- InGaZnO4 (amorphous, quench rate = 3 K/ps), In atom (bonded to 6 O; 3.92 Å from the defect) (the lower in shift of 2 such) at an O vacancy holding one H (charge +1; as H on metal; the missing O was bonded to 2 In and 1 Ga; nearest metals Ga at 1.8 Å, In at 2.0 Å, In at 2.4 Å, Zn at 3.2 Å and Zn at 3.3 Å): r2SCAN (remark: not checked against measurements; a learned potential made the glass; without the cell's charged background, about 0.2 eV higher per unit of positive charge; with the core hole its sign may differ) In 1s binding energy shift without final-state effects, relative to the In average in the defect-free film -0.10 eV, In 1s binding energy shift without final-state effects, relative to the same atom in the absence of the defect -0.01 eV
- amorphous ternary oxide containing indium and gallium in a mole ratio of 3 to 1, In atom (bonded to 5 O; to 6 O without the defect; 2.60 Å from the defect) at interstitial H (charge -1; as a hydroxyl; nearest metals In at 2.6 Å, In at 2.7 Å, In at 2.8 Å, In at 2.9 Å and In at 3.1 Å): r2SCAN (remark: not checked against measurements; a learned potential made the glass; it may ionize in a larger cell; metals trap two of the electrons, and in HSE06 such forms are almost never as stable as charge +1; without the cell's charged background, about 0.2 eV higher per unit of positive charge; with the core hole its sign may differ) In 1s binding energy shift without final-state effects, relative to the In average in the defect-free film 0.22 eV, In 1s binding energy shift without final-state effects, relative to the same atom in the absence of the defect 0.18 eV